DFT results

We ran RPBE//rev-vdW-DF2 on NiCl2* → NiCl* + Cl* on I-precovered Ni/Si-terminated NiSi(111) (5.2 I/nm²) (simulation cell of 1.16 nm² in the surface plane) (remark: the layer rearranges into a higher form than its reference, and a lower one may exist; it may split as it lands; the barrier may be too high, as the path starts above the reactants' lowest state; the saddle has no imaginary mode on a rigid slab; the saddle is mainly another motion than the bond's breaking) and found that its activation barrier from the adsorbed reactant is 0.41 eV.